Calculated properties

Compound & System & Theory & Remark & Result \\
\hline
reaction Rh(cyclo[CCH2CH2CHCHCH2CH2CH])(acac)* → Rh(acac)* + cyclo[CCH2CH2CHCHCH2CH2CH]* on Rh(211) & acac: acetylacetonate & harmonic transition-state theory on r2SCAN+rVV10//rev-vdW-DF2 & the same calculation in rev-vdW-DF2 missed its lab check on barriers; the barrier may be far too high, as the path may not begin at the reactant's lowest pose; DFT didn't follow the whole path; the slab's lower magnetic state isn't used & log10 of the forward rate coefficient in s⁻¹ at 200 °C 3.5; log10 of the forward rate coefficient in s⁻¹ at 300 °C 5.5; log10 of the forward rate coefficient in s⁻¹ at 400 °C 6.9; log₁₀(k_−1/s⁻¹), reverse step, per site with θ = 1 for each reacting adsorbate, T = 300 °C 1.9 \\
reaction Ru(EtCp)(dmpd)* + H* → Ru(dmpd)* + EtCpH* on Ru(0001) & EtCpH: 1-ethylcyclopentadiene, dmpd: 2,4-dimethylpentadienyl & harmonic transition-state theory on optB88-vdW//rev-vdW-DF2 & the same calculation in rev-vdW-DF2 missed its lab check on barriers; an adsorbed state has a lower form, perhaps behind a barrier; the path may rise further; only an estimate, as no saddle converged & log10 of the forward rate coefficient in s⁻¹ per surface site at 200 °C, for unit coverages of the reactants 1.8; log10 of the forward rate coefficient in s⁻¹ per surface site at 300 °C, for unit coverages of the reactants 3.4; log10 of the forward rate coefficient in s⁻¹ per surface site at 400 °C, for unit coverages of the reactants 4.5 \\
the reaction star-C4* → CCC* + C* on Ir(211) & star-C4: three bare carbon atoms around a fourth & harmonic transition-state theory on optB88-vdW//rev-vdW-DF2 & the same calculation in rev-vdW-DF2 missed its lab check on barriers; the surface itself rearranges & log10 of the forward rate coefficient in s⁻¹ at 200 °C 4.3; log10 of the forward rate coefficient in s⁻¹ at 300 °C 6.0; log10 of the forward rate coefficient in s⁻¹ at 400 °C 7.2 \\
breakdown of CH3C(N)NC(CH2)CH2 already adsorbed on copper (111) into CH2C(CH2)N* and CH3CN* & - & harmonic transition-state theory on r2SCAN+rVV10//rev-vdW-DF2 & the same calculation in rev-vdW-DF2 missed its lab check on barriers & log10 of the forward rate coefficient in s⁻¹ at 200 °C 0.7; log10 of the forward rate coefficient in s⁻¹ at 300 °C 2.9; log10 of the forward rate coefficient in s⁻¹ at 400 °C 4.5; log₁₀(k_−1/s⁻¹), reverse step, per site with θ = 1 for each reacting adsorbate, T = 300 °C 8.9 \\
surface step SiH4* + Br* → SiH3* + HBr* on an Mo(110) slab carrying 6.2 preadsorbed Br atoms per nm² & 1.12 nm² cell & harmonic transition-state theory on RPBE//rev-vdW-DF2 & an adsorbed state may be short-lived; it may split as it lands; the barrier may be too high, as the path starts above the reactants' lowest state; only an estimate, as no saddle converged; further bonds break past the saddle & log10 of the forward rate coefficient in s⁻¹ per surface site at 200 °C, for unit coverages of the reactants -7.4; log10 of the forward rate coefficient in s⁻¹ per surface site at 300 °C, for unit coverages of the reactants -3.5; log10 of the forward rate coefficient in s⁻¹ per surface site at 400 °C, for unit coverages of the reactants -0.7 \\
reaction HF* + O* → OH* + F* on Al-terminated θ-CuAl2(001) & - & harmonic transition-state theory on optB88-vdW//rev-vdW-DF2 & the same calculation in rev-vdW-DF2 missed its lab check on barriers; a lower minimum lies just before the saddle & log10 of the forward rate coefficient in s⁻¹ per surface site at 200 °C, for unit coverages of the reactants 7.0; log10 of the forward rate coefficient in s⁻¹ per surface site at 300 °C, for unit coverages of the reactants 7.9; log10 of the forward rate coefficient in s⁻¹ per surface site at 400 °C, for unit coverages of the reactants 8.5 \\
elementary step C2H6* → 2CH3* on NiAl(110) (Al/Ni-terminated) & - & harmonic transition-state theory on optB88-vdW//rev-vdW-DF2 & the same calculation in rev-vdW-DF2 missed its lab check on barriers; the surface itself rearranges & log10 of the forward rate coefficient in s⁻¹ at 200 °C -18.2; log10 of the forward rate coefficient in s⁻¹ at 300 °C -13.1; log10 of the forward rate coefficient in s⁻¹ at 400 °C -9.5; log₁₀(k_−1/s⁻¹), reverse step, per site with θ = 1 for each reacting adsorbate, T = 300 °C -1.9; log10 of the reaction probability per incident gas molecule at 300 °C -24.9 \\
nitrogen loss from adsorbed HfNCl2 (HfNCl2* → HfCl2* + N*) on the Hf/N-terminated HfN(100) slab & - & harmonic transition-state theory on rev-vdW-DF2 & this method missed its lab check on barriers; the program warned about an electronic state & log10 of the forward rate coefficient in s⁻¹ at 200 °C -19.9; log10 of the forward rate coefficient in s⁻¹ at 300 °C -14.2; log10 of the forward rate coefficient in s⁻¹ at 400 °C -10.2; log₁₀(k_−1/s⁻¹), reverse step, per site with θ = 1 for each reacting adsorbate, T = 300 °C 6.6 \\
surface reaction cyclo[CH2CH2CH2CH2CH2CH2](ads) → cyclo[CH2CH2CH2CH2CH2CH](ads) + H(ads) on TiN(100) with mixed N/Ti termination & - & harmonic transition-state theory on rev-vdW-DF2 & this method missed its lab check on barriers & log10 of the forward rate coefficient in s⁻¹ at 200 °C -3.0; log10 of the forward rate coefficient in s⁻¹ at 300 °C -0.5; log10 of the forward rate coefficient in s⁻¹ at 400 °C 1.2; log₁₀(k_−1/s⁻¹), reverse step, per site with θ = 1 for each reacting adsorbate, T = 300 °C 8.4; log10 of the reaction probability per incident gas molecule at 300 °C -11.9 \\
reaction SiH2Cl2* → SiH2Cl* + Cl* on Si-terminated C54-TiSi2(111) precovered with 10.3 Cl per nm² & 1.36 nm² cell & harmonic transition-state theory on RPBE//rev-vdW-DF2 & the surface itself rearranges; the layer rearranges into a lower form than its reference; an adsorbed state may be short-lived; the layer has a lower arrangement that the search missed; counts from the reactant's rearranged layer; may include a further rebuilding of the surface; only an estimate, as no saddle converged; the reactant is unbound in this method, so this means little & log10 of the forward rate coefficient in s⁻¹ at 200 °C -32.8; log10 of the forward rate coefficient in s⁻¹ at 300 °C -25.2; log10 of the forward rate coefficient in s⁻¹ at 400 °C -19.9 \\
loss of one O atom from adsorbed CCO to the W(110) surface, leaving C2* and O* & - & harmonic transition-state theory on RPBE//rev-vdW-DF2 & - & log10 of the forward rate coefficient in s⁻¹ at 200 °C 4.9; log10 of the forward rate coefficient in s⁻¹ at 300 °C 6.3; log10 of the forward rate coefficient in s⁻¹ at 400 °C 7.2; log₁₀(k_−1/s⁻¹), reverse step, per site with θ = 1 for each reacting adsorbate, T = 300 °C -11.9 \\
the reaction Ti(cyclo[CCHCHCHCH])(Cp)* → Ti(Cp)* + cyclo[CCHCHCHCH]* on Si-terminated TiSi(210) (axes b < c < a) & - & harmonic transition-state theory on RPBE//rev-vdW-DF2 & - & log10 of the forward rate coefficient in s⁻¹ at 200 °C 9.0; log10 of the forward rate coefficient in s⁻¹ at 300 °C 9.6; log10 of the forward rate coefficient in s⁻¹ at 400 °C 10.1; log₁₀(k_−1/s⁻¹), reverse step, per site with θ = 1 for each reacting adsorbate, T = 300 °C 9.2 \\
surface reaction Al(C2H5)F2_ads → Al(C2H5)F_ads + F_ads on IrAl(110), Al/Ir termination & - & harmonic transition-state theory on optB88-vdW//rev-vdW-DF2 & the same calculation in rev-vdW-DF2 missed its lab check on barriers & log10 of the forward rate coefficient in s⁻¹ at 200 °C 5.8; log10 of the forward rate coefficient in s⁻¹ at 300 °C 7.1; log10 of the forward rate coefficient in s⁻¹ at 400 °C 8.0; log₁₀(k_−1/s⁻¹), reverse step, per site with θ = 1 for each reacting adsorbate, T = 300 °C 12.3; log10 of the reaction probability per incident gas molecule at 300 °C 0.0 \\
decomposition SiHCl2* → SiCl2* + H* over Ni-terminated δ-Ni2Si(100), indexed with b < a < c & - & harmonic transition-state theory on optB88-vdW//rev-vdW-DF2 & the same calculation in rev-vdW-DF2 missed its lab check on barriers & log10 of the forward rate coefficient in s⁻¹ at 200 °C 10.9; log10 of the forward rate coefficient in s⁻¹ at 300 °C 11.3; log10 of the forward rate coefficient in s⁻¹ at 400 °C 11.7; log₁₀(k_−1/s⁻¹), reverse step, per site with θ = 1 for each reacting adsorbate, T = 300 °C 12.5 \\
breakdown of CHC(C)NCHC already adsorbed on nickel (111) into CCHNCC* and CH* & - & harmonic transition-state theory on RPBE//rev-vdW-DF2 & - & log10 of the forward rate coefficient in s⁻¹ at 200 °C 6.3; log10 of the forward rate coefficient in s⁻¹ at 300 °C 7.5; log10 of the forward rate coefficient in s⁻¹ at 400 °C 8.4; log₁₀(k_−1/s⁻¹), reverse step, per site with θ = 1 for each reacting adsorbate, T = 300 °C 4.1 \\
reaction Ta((CH3)3CNH)(NH2)* + H* → Ta(NH2)* + (CH3)3CNH2* on N-terminated ε-TaN(10-11) & - & harmonic transition-state theory on optB88-vdW//rev-vdW-DF2 & the same calculation in rev-vdW-DF2 missed its lab check on barriers & log10 of the forward rate coefficient in s⁻¹ per surface site at 200 °C, for unit coverages of the reactants -9.6; log10 of the forward rate coefficient in s⁻¹ per surface site at 300 °C, for unit coverages of the reactants -5.5; log10 of the forward rate coefficient in s⁻¹ per surface site at 400 °C, for unit coverages of the reactants -2.6; log₁₀(k_−1/s⁻¹), reverse step, per site with θ = 1 for each reacting adsorbate, T = 300 °C 5.4 \\
reaction MoI4* + SiH3* → MoI3* + SiH3I* on the Si-terminated Mo3Si(110) surface & - & harmonic transition-state theory on optB88-vdW//rev-vdW-DF2 & the same calculation in rev-vdW-DF2 missed its lab check on barriers; a lower minimum lies just before the saddle; only an estimate, as no saddle converged & log10 of the forward rate coefficient in s⁻¹ per surface site at 200 °C, for unit coverages of the reactants 1.7; log10 of the forward rate coefficient in s⁻¹ per surface site at 300 °C, for unit coverages of the reactants 3.7; log10 of the forward rate coefficient in s⁻¹ per surface site at 400 °C, for unit coverages of the reactants 5.1 \\
splitting of chemisorbed CH2CNH into adsorbed CH2CN and a hydrogen adatom on Si-terminated NiSi2(111) & - & harmonic transition-state theory on RPBE//rev-vdW-DF2 & - & log10 of the forward rate coefficient in s⁻¹ at 200 °C -0.6; log10 of the forward rate coefficient in s⁻¹ at 300 °C 1.9; log10 of the forward rate coefficient in s⁻¹ at 400 °C 3.8; log₁₀(k_−1/s⁻¹), reverse step, per site with θ = 1 for each reacting adsorbate, T = 300 °C 1.5; log10 of the reaction probability per incident gas molecule at 300 °C -7.4 \\
*AlI3 + *RhCl3 → *AlClI3 + *RhCl2 on the mixed Al/Rh-terminated RhAl(110) surface & - & harmonic transition-state theory on r2SCAN+rVV10//rev-vdW-DF2 & the same calculation in rev-vdW-DF2 missed its lab check on barriers; close to its periodic image, so may depend on the cell's size; further bonds break past the saddle & log10 of the forward rate coefficient in s⁻¹ per surface site at 200 °C, for unit coverages of the reactants 8.9; log10 of the forward rate coefficient in s⁻¹ per surface site at 300 °C, for unit coverages of the reactants 9.4; log10 of the forward rate coefficient in s⁻¹ per surface site at 400 °C, for unit coverages of the reactants 9.8; log₁₀(k_−1/s⁻¹), reverse step, per site with θ = 1 for each reacting adsorbate, T = 300 °C 5.6 \\
reaction RuCl4* + Si* → RuCl3* + SiCl* on Ru/Si-terminated CsCl-type RuSi(110) & - & harmonic transition-state theory on r2SCAN+rVV10//rev-vdW-DF2 & the same calculation in rev-vdW-DF2 missed its lab check on barriers; the barrier may be too low, as DFT didn't follow the whole path & log10 of the forward rate coefficient in s⁻¹ per surface site at 200 °C, for unit coverages of the reactants 7.7; log10 of the forward rate coefficient in s⁻¹ per surface site at 300 °C, for unit coverages of the reactants 8.5; log10 of the forward rate coefficient in s⁻¹ per surface site at 400 °C, for unit coverages of the reactants 9.1; log₁₀(k_−1/s⁻¹), reverse step, per site with θ = 1 for each reacting adsorbate, T = 300 °C 1.5 \\
surface reaction MoCl5(ads) + H(ads) → MoCl4(ads) + HCl(ads) on Si-terminated hexagonal MoSi2(10-11) & - & harmonic transition-state theory on optB88-vdW//rev-vdW-DF2 & the same calculation in rev-vdW-DF2 missed its lab check on barriers; the surface itself rearranges; the saddle is only one stage's, and another may be higher; DFT didn't follow the whole path & log10 of the forward rate coefficient in s⁻¹ per surface site at 200 °C, for unit coverages of the reactants -1.9; log10 of the forward rate coefficient in s⁻¹ per surface site at 300 °C, for unit coverages of the reactants 1.0; log10 of the forward rate coefficient in s⁻¹ per surface site at 400 °C, for unit coverages of the reactants 3.1; log₁₀(k_−1/s⁻¹), reverse step, per site with θ = 1 for each reacting adsorbate, T = 300 °C 6.5 \\
the reaction CO* → C* + O* on Si-terminated CoSi2(111) precovered with 16.1 Si per nm² & 1.12 nm² cell & harmonic transition-state theory on rev-vdW-DF2 & this method missed its lab check on clean surfaces' barriers & log10 of the forward rate coefficient in s⁻¹ at 200 °C -5.0; log10 of the forward rate coefficient in s⁻¹ at 300 °C -2.2; log10 of the forward rate coefficient in s⁻¹ at 400 °C -0.1; log10 of the reaction probability per incident gas molecule at 300 °C -16.2 \\
surface reaction NiF2_ads → NiF_ads + F_ads on NiSi(111), Ni/Si termination & - & harmonic transition-state theory on rev-vdW-DF2 & this method missed its lab check on barriers; the saddle has no imaginary mode on a rigid slab; the surface itself rearranges; the barrier may be too low, as DFT didn't follow the whole path & log10 of the forward rate coefficient in s⁻¹ at 200 °C 11.3; log10 of the forward rate coefficient in s⁻¹ at 300 °C 11.6; log10 of the forward rate coefficient in s⁻¹ at 400 °C 11.8 \\
reaction NH3* + F* → NH2* + HF* on Si-terminated TaSi2(10-12) & - & harmonic transition-state theory on r2SCAN+rVV10//rev-vdW-DF2 & the same calculation in rev-vdW-DF2 missed its lab check on barriers; the saddle is mainly another motion than the bond's breaking & log10 of the forward rate coefficient in s⁻¹ per surface site at 200 °C, for unit coverages of the reactants -0.6; log10 of the forward rate coefficient in s⁻¹ per surface site at 300 °C, for unit coverages of the reactants 1.8; log10 of the forward rate coefficient in s⁻¹ per surface site at 400 °C, for unit coverages of the reactants 3.4; log₁₀(k_−1/s⁻¹), reverse step, per site with θ = 1 for each reacting adsorbate, T = 300 °C 5.7 \\